Computed values

compound	case	theory	remark	average bond-vector change from doping in cation layer 1, counting from the doped side [Å]	average bond-vector change from doping in cation layer 2, counting from the doped side [Å]	average bond-vector change from doping in cation layer 3, counting from the doped side [Å]	average bond-vector change from doping in cation layer 4, counting from the doped side [Å]	average bond-vector change from doping in cation layer 5, counting from the doped side [Å]	average bond-vector change from doping in cation layer 6, counting from the doped side [Å]
unsupported (100) nanosheet of 7 cation layers taken from cubic rock-salt MgO (Fm-3m)	unpassivated slab, 3×3 in-plane supercell, 1 Ba in place of Mg per 79 Å², dopants in the outermost cation plane	r2SCAN+rVV10	not checked against measurements	0.20	0.05	0.01	0.00	0.00	0.00
unsupported ($\bar{1}$11) nanosheet comprising 6 cationic layers of m-HfO$_{2}$ (P21/c)	2 H$_{2}$O per side, doping 2 Y_Hf and 1 V_O per 44 Å² cell, dopants in the top cation layer	r2SCAN+rVV10	not checked against measurements; includes a lasting rearrangement of the host	0.37	0.05	0.01	0.00	0.00	0.00